First-principles data

DD-PBE0 on HSE06 geometries gives a B substitutional on Hf in m-HfO$_{2}$ (charge 0, spin 1/2, about C1 symmetry, nucleus: Hf with 7 O at 2.03 to 2.25 Å, 4.22 Å from the atom with the most spin) (remark: the isotropic part lacks core polarization) a ¹⁷⁷Hf isotropic hyperfine parameter a$_{iso}$ of 31.3 MHz and a ¹⁷⁷Hf anisotropic hyperfine parameter b (A∥ = a + 2b) of 5.06 MHz.